Compound	Method	Nearest surface Ta distance from adsorbate C [angstrom]	Length of the C–H bond in the adsorbed state [angstrom]	Longest carbon-carbon bond length in the adsorbate [angstrom]
CH2CCH adsorbed on N-terminated ε-TaN(10-11)	rev-vdW-DF2	2.16	1.10	1.46